DFT results

When HgZn3Te4 (space group Cm) is calculated with PBE, the enthalpy of formation is -0.28 eV/atom.